DFT results

Zr3Pd4Ga4 (space group Immm, #71) by r2SCAN -> ΔEf -0.7 eV atom⁻¹
Sr4Cu (space group Pm-3m, #221) by r2SCAN -> average interband dielectric loss factor ε″ over the 800–2500 nm band 23